DFT results

crystal; space group; case; expt.; theory; result
Ag3AuSe2; R32, rhombohedral; -2% uniaxial strain along [11-20]; unstrained Ag3AuSe2 (fischesserite, I4132): density = 9.05 g/cm³ (calculated from X-ray cell); r2SCAN; "lattice constant a 7.421 angstrom; c-axis lattice parameter 8.530 angstrom; ρ_calc 8.458 g cm⁻³; average nearest-neighbor distance ⟨d_NN⟩ 2.638 angstrom; shortest Au–neighbor distance in the first coordination shell 2.478 angstrom; longest Au–X distance (X = first-shell neighbor) 2.478 angstrom"
KZrAsO5; C2/c, monoclinic; -; -; PBEsol; formation energy from the elements -2.30 eV/atom
HfAu5; P-62m, hexagonal; -; -; revTPSS; N(E) within ~0.2 eV of E_F 0.500 states/eV per atom
ordered Ge0.5Si2.5C; Amm2, orthorhombic; -; -; r2SCAN; "lattice constant a 3.442 angstrom; b 6.980 angstrom; c-axis lattice parameter 10.07 angstrom; ρ_calc 3.255 g cm⁻³; average nearest-neighbor distance ⟨d_NN⟩ 2.075 angstrom; shortest Si–neighbor distance in the first coordination shell 1.990 angstrom"
InAl2NAs2; Cm, monoclinic; at 4 GPa; -; r2SCAN+SOC; V/N 18.6 A^3/atom
ZrSnO4; Cmmm, orthorhombic; -; -; vdW-DF-cx; formation energy from the elements -2.64 eV/atom
Al2GeS; I-42d; -; -; HSE06; lowest zone-centre optic mode frequency (negative when imaginary) 101.0 cm^-1
VSn; I4/mmm; -; -; LDA; V/N 18.1 A^3/atom